- Mn2Cl5 (P21): r2SCAN+U theoretical density 2.88 g/cm3, decomposition energy (negative if stable) 27 meV/atom